Formula	Space group	Theory	Result
MnCu3	Pmmn	DFT-r2SCAN	average atomic basin volume of manganese from Bader analysis 11.2 Å3; average atomic basin volume of copper from Bader analysis 12.6 Å3
triclinic C₃₂H₃₂N₂	#2	r2SCAN+rVV10 shifted to the HSE06 gap	refractive index at 589 nm at 50° to the c axis 1.76; 589 nm refractive index along an indicatrix axis inclined at 22° to a 1.90; refractive index at 589 nm at 42° to the c axis 2.17
orthorhombic ScHf₂Pd₃	#74	DFT-r2SCAN	average atomic basin volume of scandium from Bader analysis 11.7 Å3; average atomic basin volume of hafnium from Bader analysis 13.9 Å3; average atomic basin volume of palladium from Bader analysis 23.4 Å3
monoclinic Nb₂PdSe₆	#12	r2SCAN+rVV10	mean atomic volume 22 Å3/atom
tetragonal ordered Ba₀.₂₅Sr₀.₇₅In	#123	DFT-r2SCAN	theoretical band gap 0.0 eV
rhombohedral SrHfS₃ (strontium hafnium sulfide)	#148	r2SCAN+rVV10	m_e* 1.10 m_0
orthorhombic CsRb₂PuCl₅	#71	r2SCAN+rVV10	formation energy from the elements -2.3 eV atom⁻¹
VTeS	R-3m	DFT-HSE06	theoretical band gap 0.0 eV
Ti3MoIr2	P4/mmm	DFT-r2SCAN	ε_1 at 633 nm -4.2; optical dielectric constant (imaginary part, 633 nm) 32
β-rhenium(IV) chloride	-	r2SCAN+rVV10	main component V_zz of the EFG tensor at Re 14.0 ×10²¹ V/m²; EFG asymmetry parameter η at the Re site 0.44; Re quadrupolar coupling constant C_Q (absolute value) 658 MHz; highest-frequency Re NQR line 191 MHz
LaMgNiIn3	Pmma	DFT-r2SCAN	elastic stiffness C44 50.3 GPa; elastic stiffness C55 40.7 GPa; elastic stiffness C66 62.9 GPa
tetragonal Ba₅Zn₄Al	#123	DFT-r2SCAN	Ba 5d partial density of states at the Fermi level per eV per Ba atom 0.81; Zn 3d partial density of states at the Fermi level per eV per Zn atom 0.005; Al 3p partial density of states at the Fermi level per eV per Al atom 0.79